Calculated properties

crystal & symmetry & method & remark & result \\
\hline
TiHfTl$_4$O$_6$ & Amm2 & r2SCAN with independent particles and HSE06's gap, where absorption reaches 1 per μm & 1.33 eV above the gap & absorption onset (α = 1 μm⁻¹) 3.64 eV \\
PbBa$_2$SbO$_6$ & R$\bar{3}$ & G0W0 from r2SCAN & - & quasiparticle band narrowing at the Fermi energy (G₀W₀ on top of r²SCAN) -9 %; occupied bandwidth from G₀W₀ on top of r²SCAN 11.61 eV; Z(E$_F$) from r2SCAN-based G0W0 0.65 \\